AlInY6N8 (#12), +0.75% axial strain in the [100] direction by PET-OMAD-S (machine-learned potential) -> wavenumber of the lowest-lying optical phonon at the Brillouin zone centre (negative if imaginary) -66.93 cm⁻¹
Mg2Ni (Fm-3m) by DFT-PBE -> heat of formation 0.04 eV/atom; vs experimental value: Mg2Ni (P6222): formation enthalpy -51.9 kJ/mol, or -0.179 eV/atom
MgZn5O6 (P3m1) by CHGNet 0.3.0+D3(BJ) (machine-learned potential) -> average volume per atom 12.1 Å^3/atom
Sn3C2Si (Cm) by PET-OMat-S (machine-learned potential) -> heat of formation 0.58 eV/atom
GdMn6Sn6 (P6/mmm) by PBE+U -> heat of formation -0.12 eV/atom
Pd4Y3 (#148) by DFT (LDA) -> average volume per atom 19.3 Å^3/atom
Pd4Au3Ag2In3 (P-3m1), at 6 GPa by DFT (LDA) -> mean density of states in a window of roughly ±0.4 eV centred on EF 0.331 states/eV per atom
AgLi (#156) by DFT (LDA) -> mean density of states in a window of roughly ±0.2 eV centred on EF 0.344 states/eV per atom, average Fermi velocity 9.472 10⁵ m/s